Simulation summary

* Sr2Cu2O5 (space group Pbam, #55), uniaxial strain ε = -3% along [001]: HSE06 hybrid DFT energy difference ΔE with respect to the unstrained lattice 7.559 meV/atom, stress along the uniaxial loading direction (positive for tension) -6.703 GPa